{"formula": "ZnIn4P4S", "sg": "R3m, rhombohedral", "case": "(11-20)-oriented surface, 8.2 Å slab", "xc": "SCAN+rVV10", "computed band gap [eV]": 1.55}
{"formula": "LaNb2Al4", "sg": "I4/mmm, tetragonal", "case": "(100)-oriented surface, 7.0 Å slab", "xc": "HSE06", "computed band gap [eV]": 0.00}
{"formula": "SrMg2Au", "sg": "Cmcm, orthorhombic", "case": "(110)-oriented surface, 4.1 Å slab", "xc": "PBEsol", "computed band gap [eV]": 0.00}
{"formula": "TlHfS2F", "sg": "P2_1/m, monoclinic", "case": "(010)-oriented surface, 5.5 Å slab", "xc": "HSE12", "computed band gap [eV]": 2.26}
{"formula": "LaCrAs2", "sg": "R-3m", "xc": "r²SCAN+rVV10", "computed band gap [eV]": 0.00}
{"formula": "CoPtCuAl5", "sg": "P4mm", "xc": "HSE12s", "computed band gap [eV]": 0.00}
{"formula": "HfZrCSb", "sg": "P-3m1, trigonal", "case": "(11-20)-oriented surface, 5.1 Å slab", "xc": "HSE06", "computed band gap [eV]": 0.00}
{"formula": "La4HF3Cl8", "sg": "Imm2, orthorhombic", "xc": "r²SCAN+D3(BJ)", "computed band gap [eV]": 4.34}
{"formula": "Sr2Ag", "sg": "Pnma, orthorhombic", "case": "(100)-oriented surface, 8.8 Å slab", "xc": "HISS", "computed band gap [eV]": 0.00}
{"formula": "Ca3RhSn3", "sg": "C2/m, monoclinic", "case": "(110)-oriented surface, 8.4 Å slab", "xc": "HSE06", "computed band gap [eV]": 0.00}
{"formula": "Ag5Al", "case": "(11-20) film, ≈9-Å-thick layer, film plane {110} in the underlying cubic frame, outermost Ag exchanged for Au", "xc": "HSE06", "computed band gap [eV]": 0.00}
{"formula": "Li2MgZrSe4", "sg": "P2/m", "xc": "GW (G₀W₀@HSE06)", "computed band gap [eV]": 1.68}